{"formula": "Rh(111) (clean surface)", "case": "surface Rh atom (bonded to 9 Rh, and to S of the adsorbate; 0.1 Å above the adsorbate-free surface's top heavy atom; one of 3 alike) beside adsorbed atomic S, adsorbate coverage of 1.01 per nm²", "xc": "r2SCAN on r2SCAN+rVV10 geometries", "Bader charge of Rh (ground state) [e]": 0.03, "Bader charge of Rh (with the core hole, counting its charge) [e]": -0.09}
{"formula": "single Rh atom on freestanding 1H-MoSe₂ monolayer with one Se vacancy in the top Se layer", "case": "adsorbed from below", "xc": "r2SCAN+rVV10", "Bader charge of Rh [e]": 0.11, "Hirshfeld moment of Rh [μB]": 0.70, "net spin moment [μB]": 1, "shortest Rh-Se distance [Å]": 2.34, "shortest Rh-Mo distance [Å]": 2.76}